{"formula": "Sn4AgNi3Y2", "sg": "P-4m2", "xc": "r2SCAN meta-GGA", "universal anisotropy index": 0.70}
{"formula": "ScHgCsTe3", "sg": "Cmcm", "xc": "r²SCAN+rVV10", "quadrupole coupling size (Hg) [MHz]": 112, "highest NQR line (Hg) [MHz]": 61.5}
{"formula": "RuMnSi2", "sg": "Pmma", "xc": "r²SCAN + spin-orbit coupling", "orbital moments (spins along a, Mn) [μB]": 0.017, "orbital moments (spins along c, Mn) [μB]": 0.019}
{"formula": "OsCoBaO6", "sg": "P312", "xc": "r²SCAN+U", "rms displacement at 298 K (O, c) [Å]": 0.105, "rms displacement at 298 K (O, perpendicular to c) [Å]": 0.094}
{"formula": "Ga2AgY5", "sg": "I4/mcm", "xc": "r2SCAN meta-GGA", "plasma frequency [eV]": 1.34, "rms Fermi velocity [×10⁵ m/s]": 1.98, "resistivity times mean free path [×10⁻¹⁶ Ω m²]": 56.7, "lowest plasma frequency [eV]": 1.25, "highest plasma frequency [eV]": 1.38, "resistivity times mean free path along best axis [×10⁻¹⁶ Ω m²]": 54.2}
{"formula": "ML BiOI supported on TaC (100)", "xc": "r²SCAN+rVV10 with HSE06 band edges", "remark": "this method failed a lab check: a barrier's change between two contacts, against spectra", "electron barrier [eV]": -0.688}
{"formula": "HfRh2Pt", "sg": "P4/mmm", "xc": "r2SCAN meta-GGA", "field gradient Vzz (Hf) [×10²¹ V/m²]": 1.49, "quadrupole coupling size (Hf) [MHz]": 121, "highest NQR line (Hf) [MHz]": 26.0, "field gradient's asymmetry (Rh)": 0.12}
{"formula": "HgNO4H", "sg": "P2_1/c", "case": "vacant hydrogen site (Va_H)", "xc": "r²SCAN+rVV10 with HSE06 band edges", "unpaired electrons (charge +1)": 0.00, "unpaired electrons (charge 0)": 1, "unpaired electrons (charge -1)": 0.00}
{"formula": "Sr3PaTi2O9", "sg": "P-3m1", "xc": "HSE06 hybrid DFT", "sizes of the largest moments within atomic spheres (Ti) [μB]": 0.48}
{"formula": "AlAsO4", "sg": "P3_121", "case": "free holes", "xc": "r²SCAN + spin-orbit coupling", "remark": "The holes are so heavy that they may hop rather than move in bands, which the calculation assumes", "highest power factor over relaxation time (300 K) [×10¹⁰ W/(m K² s)]": 12, "highest power factor over relaxation time (900 K) [×10¹⁰ W/(m K² s)]": 15}
{"formula": "IrMg3", "sg": "P6_3cm", "xc": "r2SCAN meta-GGA", "field gradient Vzz (Ir) [×10²¹ V/m²]": -4.41, "field gradient's asymmetry (Ir)": 0.49, "quadrupole coupling size (Ir) [MHz]": 87.1, "highest NQR line (Ir) [MHz]": 45.2}
{"formula": "Pmc21 ScAlN2(110) [wurtzite (10-10)] on P4/nmm PbClF(001)", "xc": "r²SCAN+rVV10 with HSE06 band edges", "remark": "this method missed its lab check", "conduction offset (film less substrate) [eV]": 0.95}